16-formula-unit rock-salt MgO supercell with 2 Y_Mg and 1 V_Mg, lowest arrangement found, stress-free, space group C2, pseudocubic axes a ≤ b ≤ c | DFT-PBEsol (remark: not checked against measurements; includes local shifts around the defects) | average a-axis polar displacement of magnesium atoms: 0.000 Å | site-averaged Mg polar displacement δb: 0.008 Å | site-averaged Mg polar displacement δc: 0.008 Å | ionic polarization P_ion (nominal charges): 0.4 μC cm⁻²